First-principles data

compound	space group	theory	remark	formation energy referenced to the P42/mnm phases of MgF$_2$ and CdF$_2$ [meV per atom]
Mg3CdF8	Immm	TPSSh	doubtful: it includes the strain energy of another functional's geometry	28.14